{"formula": "Al3PAsSb", "sg": "C222", "case": "uniaxial [010] strain of -1%", "xc": "PET-OMat-S (machine-learned potential)", "mean lattice thermal conductivity at 300 K [W/(m K)]": 21.09, "mean lattice thermal conductivity at 300 K with a single isotope of each element [W/(m K)]": 21.36}
{"formula": "Y2S2Te", "sg": "Immm", "xc": "r²SCAN", "remark": "doubtful", "mean lattice thermal conductivity at 300 K [W/(m K)]": 5.484, "mean lattice thermal conductivity at 300 K with a single isotope of each element [W/(m K)]": 5.529}
{"formula": "ordered Ga0.5Al0.5N", "sg": "R-3m", "case": "uniaxial [11-20] strain of +2.4%", "xc": "PET-OMat-S (machine-learned potential)", "mean lattice thermal conductivity at 300 K [W/(m K)]": 10.19, "lattice thermal conductivity across the c axis at 300 K [W/(m K)]": 10.42, "lattice thermal conductivity along the c axis at 300 K [W/(m K)]": 9.720, "mean lattice thermal conductivity at 300 K with a single isotope of each element [W/(m K)]": 10.23}
{"formula": "ordered Ga0.4Al0.6Sb", "sg": "R3m", "xc": "PET-OMat-S+D3(BJ) (machine-learned potential)", "mean lattice thermal conductivity at 300 K [W/(m K)]": 25.79, "lattice thermal conductivity across the c axis at 300 K [W/(m K)]": 28.39, "lattice thermal conductivity along the c axis at 300 K [W/(m K)]": 20.59, "mean lattice thermal conductivity at 300 K with a single isotope of each element [W/(m K)]": 26.23}
{"formula": "LaAsO4", "sg": "I4_1/amd", "xc": "PET-OMAD-S+D3(BJ) (machine-learned potential)", "mean lattice thermal conductivity at 300 K [W/(m K)]": 4.585, "lattice thermal conductivity across the c axis at 300 K [W/(m K)]": 3.684, "lattice thermal conductivity along the c axis at 300 K [W/(m K)]": 6.387, "mean lattice thermal conductivity at 300 K with a single isotope of each element [W/(m K)]": 4.590}
{"formula": "ordered Hf0.5Zr0.5SiO4", "sg": "I-4", "xc": "PET-OMat-S (machine-learned potential)", "mean lattice thermal conductivity at 300 K [W/(m K)]": 10.94, "lattice thermal conductivity across the c axis at 300 K [W/(m K)]": 12.99, "lattice thermal conductivity along the c axis at 300 K [W/(m K)]": 6.834, "mean lattice thermal conductivity at 300 K with a single isotope of each element [W/(m K)]": 11.04}
{"formula": "MgZnSe2", "sg": "P-4m2", "xc": "r²SCAN", "mean lattice thermal conductivity at 300 K [W/(m K)]": 15.53, "lattice thermal conductivity across the c axis at 300 K [W/(m K)]": 16.22, "lattice thermal conductivity along the c axis at 300 K [W/(m K)]": 14.14, "mean lattice thermal conductivity at 300 K with a single isotope of each element [W/(m K)]": 16.56}
{"formula": "BeO", "sg": "P6_3/m", "experiment": "BeO (P63mc): thermal conductivity 209 W/(m K) (311 K), thermal conductivity 2.5 W/(cm K) (approximate); BeO (bromellite, P63mc): thermal conductivity 370 W/(m K) (in the basal plane)", "xc": "PET-OMAD-S (machine-learned potential)", "mean lattice thermal conductivity at 300 K [W/(m K)]": 82.28, "lattice thermal conductivity across the c axis at 300 K [W/(m K)]": 55.95, "lattice thermal conductivity along the c axis at 300 K [W/(m K)]": 134.9, "mean lattice thermal conductivity at 300 K with a single isotope of each element [W/(m K)]": 82.52}
{"formula": "ZrS2", "sg": "I4/m", "experiment": "ZrS2 (P-3m1): thermal conductivity 2.22 W/(m K)", "xc": "PET-OMat-S (machine-learned potential)", "mean lattice thermal conductivity at 300 K [W/(m K)]": 2.232, "lattice thermal conductivity across the c axis at 300 K [W/(m K)]": 1.417, "lattice thermal conductivity along the c axis at 300 K [W/(m K)]": 3.861, "mean lattice thermal conductivity at 300 K with a single isotope of each element [W/(m K)]": 2.240}
{"formula": "2H-CuScO2", "xc": "PET-OMAD-S (machine-learned potential)", "mean lattice thermal conductivity at 300 K [W/(m K)]": 10.12, "lattice thermal conductivity across the c axis at 300 K [W/(m K)]": 10.88, "lattice thermal conductivity along the c axis at 300 K [W/(m K)]": 8.621, "mean lattice thermal conductivity at 300 K with a single isotope of each element [W/(m K)]": 10.18}
{"formula": "ordered Mg0.4Cd0.2Zn0.4O", "sg": "R-3m", "case": "uniaxial [1-100] strain of +0.75%", "xc": "PBEsol", "remark": "doubtful: the result may have an error that comes from the set-up or the analysis", "mean lattice thermal conductivity at 300 K [W/(m K)]": 5.587, "lattice thermal conductivity across the c axis at 300 K [W/(m K)]": 6.308, "lattice thermal conductivity along the c axis at 300 K [W/(m K)]": 4.144, "mean lattice thermal conductivity at 300 K with a single isotope of each element [W/(m K)]": 5.669}
{"formula": "GeHfO3", "sg": "R3m", "xc": "r²SCAN", "mean lattice thermal conductivity at 300 K [W/(m K)]": 9.760, "lattice thermal conductivity across the c axis at 300 K [W/(m K)]": 10.94, "lattice thermal conductivity along the c axis at 300 K [W/(m K)]": 7.406, "mean lattice thermal conductivity at 300 K with a single isotope of each element [W/(m K)]": 9.865}